crystal	space group	method	calculated least direct gap [eV]
tetragonal Hg2SiS4	I-42m, No. 121	hybrid DFT (HSE06)	2.39